mTASK predicts that the (010) facet of ordered Mg0.5Cd0.5S0.5Se0.5 (Pmc21) (7.2 Å thick film) has an ionization energy of 6.41 eV. r2SCAN+D4 gives the (110) facet of LiHTe (Pmc21) (3.7 Å thick film) an ionization energy of 5.48 eV. vdW-DF-C09 gives the (110) facet of CdGeN2 (I-42d) (6.9 Å thick film) an ionization energy of 5.38 eV. DFT-PBEsol predicts that the (110) facet of anatase-type ZrO2 (5.7 Å thick film) has an ionization energy of 6.70 eV. DFT-HSE06 predicts that the (101) surface of BaBe2N2 (I4/mcm) (7.0 Å film) has an ionization energy of 3.80 eV. DFT-PBEsol predicts that the (010) facet of ordered Hg0.5Zn0.5S0.25Te0.75 (Cm) (4.3 Å thick film) has an ionization energy of 5.56 eV. r2SCAN+rVV10 gives a Pt_Ni center in a sheet of NiS2 (substituted fraction x = 1/8) an ionization energy of 5.50 eV. DFT-PBEsol predicts that the (11-20) facet of K4BeP2 (R-3m) (5.5 Å thick film) has an ionization energy of 1.91 eV. DFT-HSE06 gives the (11-20) facet of Ge3Si6C (R3m) (3.7 Å thick film) an ionization energy of 5.45 eV. DFT-PBEsol predicts that the (010) facet of InAl2As3 (Cc) (12.3 Å thick film) has an ionization energy of 5.19 eV. HISS+SOC gives the (001) facet of Sr2Pb (Pnma) (5.0 Å thick film) (remark: doubtful: the k-points may have missed a band edge, or a crossing of bands) an ionization energy of 2.48 eV. PBEsol+D3(BJ) gives the (11-20) facet of ordered InP0.75As0.25 (R3m) (6.3 Å thick film) an ionization energy of 5.13 eV.